First-principles data

DD-PBE0 predicts that self-trapped holes (a peroxide at charge +2) in amorphous InGaZnO4 (cooled at 270 K/ps) (EF at the bottom of the conduction band, pristine film as reference) (remark: a learned potential made the glass; not checked against measurements, and a related check on crystals missed) has a standard deviation over sites of the formation energy at the VBM, charge +2 of 0.39 eV.